Simulation summary

According to r²SCAN, Bi on Si's site next to Sb on Si's site in diamond cubic Si (Fd-3m) has a minimum computed energy of the pair at 3.85 Å relative to the pair at its shortest separation (total charge +2) of -0.13 eV, a minimum computed energy of the pair at 4.52 Å relative to the pair at its shortest separation (total charge +2) of -0.22 eV and a minimum computed energy of the pair at 5.45 Å relative to the pair at its shortest separation (total charge +2) of -0.24 eV.
At the r²SCAN level, a pair made of a C substitutional on O and a Sc substitutional on Zr in m-ZrO2 shows a minimum computed energy of the pair at 3.88 Å relative to the pair at its shortest separation (total charge -3) of -0.37 eV, a minimum computed energy of the pair at 4.05 Å relative to the pair at its shortest separation (total charge -3) of -0.33 eV, a minimum computed energy of the pair at 4.27 Å relative to the pair at its shortest separation (total charge -3) of -0.37 eV, a minimum computed energy of the pair at 4.4 Å relative to the pair at its shortest separation (total charge -3) of -0.41 eV, a minimum computed energy of the pair at 4.47 Å relative to the pair at its shortest separation (total charge -3) of -0.36 eV and a minimum computed energy of the pair at 4.52 Å relative to the pair at its shortest separation (total charge -3) of -0.31 eV.
At the r²SCAN level, Si on Al's site next to Y on Al's site in wurtzite AlN (P63mc) shows a minimum computed energy of the pair at 4.37 Å relative to the pair at its shortest separation (total charge +1) of 0.14 eV.
At the r²SCAN level, a pair made of a S substitutional on P and a S substitutional on P in zincblende InP shows a minimum computed energy of the pair at 5.91 Å relative to the pair at its shortest separation (total charge +2) of -0.09 eV.
At the r²SCAN level, a pair made of a N substitutional on O and a Ti substitutional on Hf in monoclinic HfO2 (P21/c) shows a minimum computed energy of the pair at 4.6 Å relative to the pair at its shortest separation (total charge -1) of 0.17 eV and a minimum computed energy of the pair at 4.92 Å relative to the pair at its shortest separation (total charge -1) of 0.16 eV.
According to r²SCAN, Be on Si's site next to Mg on Si's site in 4H-SiC (P63mc) (remark: Be_Si–Mg_Si(-4) may not be converged) has a minimum computed energy of the pair at 4.36 Å relative to the pair at its shortest separation (total charge -4) of -0.65 eV.
At the r²SCAN level, a pair made of a Be substitutional on Ga and a Cd substitutional on Ga in wurtzite GaN (P63mc) shows a minimum computed energy of the pair at 4.5 Å relative to the pair at its shortest separation (total charge -2) of -0.08 eV.
According to r²SCAN, B on C's site next to S on C's site in C (Fd-3m) has a minimum computed energy of the pair at 2.52 Å relative to the pair at its shortest separation (total charge +1) of 0.86 eV, a minimum computed energy of the pair at 2.95 Å relative to the pair at its shortest separation (total charge +1) of 1.26 eV and a minimum computed energy of the pair at 3.56 Å relative to the pair at its shortest separation (total charge +1) of 1.51 eV.
According to r²SCAN, a pair made of an Ag substitutional on Zn and a Si substitutional on Zn in wurtzite ZnO has a minimum computed energy of the pair at 4.56 Å relative to the pair at its shortest separation (total charge +1) of 0.40 eV.
According to r²SCAN, a pair made of a Hf substitutional on Ga and a Si substitutional on Ga in beta-Ga2O3 (C2/m) has a minimum computed energy of the pair at 4.47 Å relative to the pair at its shortest separation (total charge +2) of 0.04 eV.
According to r²SCAN, a pair made of a S substitutional on As and a Se substitutional on As in zincblende GaAs (F-43m) has a minimum computed energy of the pair at 5.67 Å relative to the pair at its shortest separation (total charge +2) of -0.09 eV.